DFT results

crystal; space group; case; method; remark; DOS within ~0.4 eV of EF [states/eV per atom]
Sb3Te2Se2; No. 12; point defect S(Te), dopant: S, 25%; DFT-HSE06; doubtful: the cells may differ in a second way, such as a distortion that only some of them made, so their differences needn't come from the stated change; 0.267